Compound	Symmetry	Case	Method	Remark	Total magnetic moment per atom [μB per atom]
Ta2CrC3	Immm, #71	(001)-plane biaxial strain: +2%	DFT-PBE	-	0.37
zircon-type TmVO4	-	[110] axis strained by +2%, remaining dimensions unchanged	DFT-PBE	-	0.33
CuAl2-type FeSn2	-	ferromagnetic (100) planes stacked antiferromagnetically	WC	-	0.00
MnAuSb	F-43m, #216	-	revPBE	not the ground state	1.57
TiNbO4	P-42_1m, #113	-	HSE03	-	0.17
MnVO4	Pmn2_1, #31	under +6.75% shear between [100] and [001]	PBE+U	-	0.67
La2NiSnO6	P4/mmm, #123	-	DFT-PBEsol	-	0.07
Mg4CuO5	I4/m	-	HSEsol	-	0.10
Gd2AuP2As	Pnma	-	PBE+U	-	0.00
ScAu2FeO4	C2/m, #12	+1% biaxial strain in (001), no Poisson relaxation	DFT-r2SCAN	-	0.00
CoCu2Al2	R3m, #160	-	LAK	-	0.33
CrNbTe4	-	sheet, +4% biaxial strain in its plane	DFT-PBE	-	0.43
CoNiAl2	P4/mmm, #123	-	DFT-PBE	-	0.13
MoReS3Se	P3m1, #156	(0001)-plane biaxial strain: +2.4%	PBE+D3(BJ)	-	0.07
EuSr3Ti4O12	P4/mmm, #123	-	PBE+U	-	0.35
RuCo	R-3m, #166	-	DFT (LDA)	-	0.00
ScBi2MnO6	R3, #146	-	DFT-r2SCAN	-	0.40
Rb2NaFeSi2	Ibam, #72	-	DFT-PBE	-	0.00
ZnTiNiO4	Imma, #74	-	DFT-PBE	-	0.29
Au2Co7Sn3	P3m1, #156	-	DFT-PBEsol	-	0.71
CdNiCl4	C2/m, #12	-1.2% axial strain in the [010] direction	r²SCAN+rVV10	-	0.33
SmPd2Ga2	I4/mmm	+2% biaxial strain in the (110) plane	DFT (LDA)	-	1.19
Li3Ni3TeO8	R-3m, #166	-2.4% biaxial strain in (0001), no Poisson relaxation	DFT-PBEsol	-	0.33
β-MnO2	P42/mnm	+1.2% biaxial strain in the (001) plane	DFT-HSE06	-	0.00